DFT results

PBE predicts that neutral Si on the Sn site (Si<sub>Sn</sub>) in Si<sub>2</sub>GeSn in P-4m2 (relative to the pure elements, supercell of 32 atoms) (remark: doubtful: it includes the strain energy of another functional's geometry) has a formation enthalpy of -0.59 eV. r²SCAN predicts that neutral Cd on the Te site (Cd<sub>Te</sub>) (next to 1 Cd and 3 Mg) in MgCdTe<sub>2</sub> in R3m (-2% equibiaxial strain in (0001) ∥ cubic {111}, supercell size: 28 atoms, pure elemental reservoirs) (remark: doubtful: it includes the strain energy of another functional's geometry) has a formation enthalpy of 4.26 eV.